crystal & space group & functional & lowest optical phonon at the zone centre (negative if imaginary) [cm⁻¹] \\
\hline
Hg6SSeTe4 & P3m1 & PBEsol & 14.89 \\
NbNi3 & Pm-3n & PET-OMAD-S (machine-learned potential) & 80.48 \\